First-principles data

When IrGa intermetallic (space group R-3m) is calculated with HSE06 (remark: doubtful: it includes the strain energy of another functional's geometry), the energy relative to the Pnma phase is 39.74 meV per atom.